When Ti(OiPr)4 adsorbed on fluorinated rutile SnO2(110), with 4.7 terminal F and 4.7 bridging F per nm² (undissociated, 0.58 molecules/nm²) is calculated with r2SCAN+rVV10 (remark: the gap nearly closes, so it's sensitive to the cell and method), the shortest nonbonded distance from adsorbate Ti to surface F is 3.33 Å and the largest change in Ti-O bond length on adsorption is 0.032 Å.